DFT results

We ran DFT-PBEsol on a neutral titanium-site vacancy in titanium niobium aluminum carbide (TiNbAlC) (P-3m1) (32 atoms/cell) and found that its density of states within about 0.4 eV of the Fermi energy is 0.554 states/eV per atom.

We ran DFT-PBEsol on ZrTaNbVC4 (R3m) and found that its density of states within about 0.4 eV of the Fermi energy is 0.374 states/eV per atom.

When a neutral lanthanum-site vacancy in Mg-La-Ga compound MgLaGa (P31m) (27 atoms/cell) is calculated with DFT-r2SCAN, the density of states within about 0.4 eV of the Fermi energy is 0.495 states/eV per atom.

We ran WC on ordered TaWGe0.5Si3.5 (Cm) and found that its density of states within about 0.4 eV of the Fermi energy is 0.239 states/eV per atom.

When neutral interstitial niobium in niobium molybdenum selenide (NbMoSe4) (P-6m2) (24 atoms/cell) is calculated with r²SCAN+D3(BJ) (remark: doubtful), the density of states within about 0.4 eV of the Fermi energy is 0.310 states/eV per atom.

When KNb4O5F (P4/mmm) is calculated with DFT-r2SCAN, the density of states within about 0.4 eV of the Fermi energy is 0.194 states/eV per atom.

When Ge7C (P-43m) is calculated with PBE+D3(BJ), the density of states within about 0.4 eV of the Fermi energy is 0.125 states/eV per atom.

We ran DFT-r2SCAN on arsenic-site germanium in ordered ThAs0.25P0.75 (Im-3m) (on 1 of 4 sublattice sites) and found that its density of states within about 0.4 eV of the Fermi energy is 0.657 states/eV per atom.

When AlB2-type NbB2 (P6/mmm) (under +1.2% of biaxial strain in the (0001) plane) is calculated with rev-vdW-DF2, the density of states within about 0.4 eV of the Fermi energy is 0.318 states/eV per atom.

We ran r²SCAN+D3(BJ)-ATM on NbMo3Te8 (Pm) and found that its density of states within about 0.4 eV of the Fermi energy is 0.306 states/eV per atom.

We ran DFT-PBE on arsenic-site germanium in calcium cobalt arsenide (CaCo2As2) (I4/mmm) (Ge doping level: 10%) and found that its density of states within about 0.4 eV of the Fermi energy is 0.663 states/eV per atom, its total magnetization of the cell is 6.505 μB and its largest local magnetic moment (spin contribution) is 0.688 μB.

When Ta2C (Fd-3m) is calculated with DFT-r2SCAN, the density of states within about 0.4 eV of the Fermi energy is 0.648 states/eV per atom.

When a neutral calcium-site vacancy (next to 1 Ba, 9 Ca and 2 Sr) in ordered Ba0.1Sr0.1Ca0.8 (P4/m) (30 atoms/cell) is calculated with PBE+D3(BJ), the density of states within about 0.4 eV of the Fermi energy is 1.191 states/eV per atom.

When molybdenum-site tantalum in MoSiC2 (P6_3mc) (Ta doping level: 25%) is calculated with DFT-r2SCAN (remark: doubtful: the average over energy may be far from the value at the Fermi level itself, and can even change the other way), the density of states within about 0.4 eV of the Fermi energy is 0.418 states/eV per atom.

We ran DFT-PBEsol on Hf substituting for Ti (site 3 of 3) in Ti6C5N (P-3m1) (4.17% Hf) and found that its density of states within about 0.4 eV of the Fermi energy is 0.213 states/eV per atom.

When rhodium-site nickel (site 2 of 4) in Rh-Co compound RhCo2 (P3m1) (Ni doping level: 8.33%) is calculated with DFT-PBEsol, the density of states within about 0.4 eV of the Fermi energy is 1.161 states/eV per atom, the spin polarization around the Fermi energy is -20.31 %, the total magnetization of the cell is 45.61 μB and the largest local magnetic moment (spin contribution) is 1.844 μB.

When a neutral tantalum-site vacancy in hafnium tantalum carbide (HfTaC2) (R-3m) (32 atoms/cell) is calculated with DFT-PBE, the density of states within about 0.4 eV of the Fermi energy is 0.231 states/eV per atom.

When Ge2Sn (P3m1) is calculated with AM05 (remark: doubtful), the density of states within about 0.4 eV of the Fermi energy is 0.084 states/eV per atom.

We ran DFT-PBEsol on Mn4Co3NiAl4Si4 (P-43m) (remark: doubtful) and found that its density of states within about 0.4 eV of the Fermi energy is 0.582 states/eV per atom.

We ran rev-vdW-DF2 on InLiO (P4/mmm) (under -1.5% of biaxial strain in the (001) plane (on the ordered crystal's own axes)) and found that its density of states within about 0.4 eV of the Fermi energy is 0.166 states/eV per atom.

When Hf3Rh3SiGe2 (P-6) is calculated with DFT-r2SCAN, the density of states within about 0.4 eV of the Fermi energy is 0.510 states/eV per atom.

We ran DFT-PBE on neutral interstitial carbon in Ti4C3N (Pm-3m) (32 atoms/cell) and found that its density of states within about 0.4 eV of the Fermi energy is 0.259 states/eV per atom.

When Ag substituting for Pt (6-fold site) in BaPt5 (P6/mmm) (10% Ag) is calculated with PBE+SOC (remark: doubtful: the average over energy may be far from the value at the Fermi level itself, and can even change the other way), the density of states within about 0.4 eV of the Fermi energy is 0.726 states/eV per atom.

When the Al-Cu compound AlCu (P-6m2) is calculated with optB88-vdW (remark: doubtful), the density of states within about 0.4 eV of the Fermi energy is 0.229 states/eV per atom.